## RuO4 adsorbed on single-layer MoS2 without a substrate, coverage 0.72 per nm², intact
rev-vdW-DF2//r2SCAN+rVV10 results
remark: not checked against measurements
adsorption energy, defined as E(adsorbate/surface) − E(surface) − E(free adsorbate): -0.33 eV

## amorphous SiO2 with a surface OH density of 4.1 nm⁻², band of the bend of CH bonded to two C and Hf (mixed with the C-C stretch of CH bonded to two C and Hf; the 3rd highest in wavenumber of 6 such; 2 modes per cell) at the reacting site after the step O-H* + O-Hf(C5H5)(NMe2)2* → (O)2Hf(C5H5)(NMe2)* + HNMe2 (earlier: HfCp(NMe2)3 binds at O-H and loses NMe2 as HNMe2), 1.5 nm² cell
PBEsol results
remark: not checked against measurements; one small patch, and a learned potential made the glass; the product may have lower forms; rough, from few k-points
integrated IR absorption intensity per cell, summed over both in-plane polarisations: 3.2 km/mol

## GaN (P63mc) with Zn on 1.39% of the Ga sites (6.1×10²⁰ cm⁻³), periodic array of neutral dopants, at the undoped r2SCAN lattice, no spin-orbit coupling
r2SCAN results
remark: the same calculation in HSE06 missed its lab check
increase in the optical gap ΔE_g,opt (undoped host, rigid bands, equal hole density): 0.171 eV
optical effective mass m*_opt (undoped host, rigid bands, same hole concentration): 1.48 mₑ
bare plasma frequency ω_p of the pristine host under rigid-band p-type doping to the same carrier density: 0.755 eV

## AlN in the zinc blende structure with magnesium occupying 4.17% of the cation sites and oxygen 4.17% of the anion sites, stress-free, one quasi-random Al46Mg2N46O2 cell
LDA results
remark: not checked against measurements
a-axis lattice parameter: 4.351 Å

## loss of F⁺ from gas-phase VOF⁺ leaving neutral VO
ωB97M-V//ωB97X-D3(BJ) results
remark: not checked against measurements
dissociation energy (T = 0 K): 14.34 eV

## superlattice of alternating (110) layers of perovskite SrTiO3 and LaScO3, 1 and 1 cation planes in turn, stress-free, space group P21, pseudocubic axes a ≤ b
r2SCAN+rVV10 results
remark: not checked against measurements; omits the quantum motion that keeps real SrTiO3 non-polar
mean polar displacement Δ_Ti along a: 0.000 Å
average polar displacement of Ti along b: 0.000 Å
mean Ti polar displacement along the c axis: 0.118 Å

## WSi2 (I4/mmm, tetragonal), indium interstitial defect (In_i)
PBEsol on r2SCAN geometries results
remark: not checked against measurements; may not be converged with the cell's size; a lower, disordered structure isn't counted; it pushes an atom of Si off its site
dissolution energy of In, referenced to bulk In: 8.29 eV

## 4H-SiC (P63mc), As on Si's site next to a vacancy of C, 4H polytype, charge +2, spin 1/2, on the hexagonal site of C and the hexagonal site of Si, about C3v symmetry, nucleus: Si with 4 C at 1.88 to 1.91 Å, 6.16 Å from the atom with the most spin, mean of 3 alike
DD-PBE0 on HSE06 geometries results
remark: the isotropic part lacks core polarization
isotropic hyperfine constant a(²⁹Si): -10.0 MHz
anisotropic HF interaction constant b for ²⁹Si (defined by A∥ = a + 2b): -0.96 MHz